Calculated properties

When La2Te2S (space group Cmc21) is calculated with r²SCAN+rVV10, the La–S nearest-neighbor distance is 2.78 Å and the La–Te nearest-neighbor distance is 3.19 Å. We ran r2SCAN on As₂Cu₂Hf (space group No. 164) and found that its Cu–As nearest-neighbor distance is 2.40 Å and its Hf–As nearest-neighbor distance is 2.74 Å. When NaBi(IO3)4 (space group Cc) is calculated with r²SCAN+rVV10, the I–O nearest-neighbor distance is 1.80 Å, the Na–O nearest-neighbor distance is 2.31 Å and the Bi–O nearest-neighbor distance is 2.32 Å. When La₂SnZn (space group No. 123) is calculated with r2SCAN, the La–Sn nearest-neighbor distance is 3.36 Å and the La–Zn nearest-neighbor distance is 3.36 Å.